DFT results

crystal & case & functional & remark & result \\
\hline
freestanding (001)-oriented ZrO2 thin film 6 cation layers thick, cut from the ferroelectric orthorhombic Pca2_1 phase & polar c axis, Cl⁻ adsorption on the positive face and H⁺ adsorption on the negative face, 1 of each per 27 Å² surface cell & one-shot HSE06 on r2SCAN+rVV10 orbitals and geometries & this method missed its lab check; sensitive to the arrangement of H; the k-mesh can miss a band edge & ionization energy from the bulk VBM at the positive polar surface 7.92 eV; bulk-referenced ionization potential of the negatively polarized surface 7.61 eV \\
isolated slab with 6 metal-atom layers built from bulk P21/c HfO2 in the (100) orientation & zero adsorbate coverage & r2SCAN+rVV10 & the same calculation in HSE06 missed its lab check; the k-mesh can miss a band edge & average bulk-referenced IP of the two surfaces 7.94 eV \\
free-standing (110) slab of tetragonal (P42/nmc) Hf0.5Zr0.5O2 with 6 cation layers & indexed on a 3.6 × 3.6 × 5.2 Å cell, Hf and Zr in alternate planes, 2×1 cell, bare, held to its symmetry & HSE06 on r2SCAN+rVV10 geometries & not checked against measurements; keeps its phase only while its symmetry is held; the k-mesh can miss a band edge & mean ionization potential (IP) of the top and bottom surfaces 8.16 eV; electron affinity referenced to the mean vacuum level of the two surfaces 3.26 eV; calculated E_g (counting any surface states) 4.90 eV \\